Calculated properties

A surface Mo atom (bonded to 10 Mo, and to F of the adsorbate; level with the adsorbate-free surface's top heavy atom; one of 2 alike) beside reacted HF (split into F (on Mo) and H (on Mo)) on clean Mo(110) surface (coverage 0.89 per nm²) was studied in r²SCAN ΔSCF on r²SCAN+rVV10 geometries (remark: its lab check passed, but had no case like this; other products may be lower), where its Mo 3d5/2 BE (vs. EF, one-point calibration to experiment) equals 227.80 eV, its Mo 3d5/2 core-level shift with respect to the substrate line equals -0.10 eV, its Mo 3d5/2 CLS in the initial-state approximation, relative to the substrate peak equals 0.10 eV and its final-state (screening) contribution to the Mo 3d5/2 binding energy shift from the substrate line equals -0.20 eV.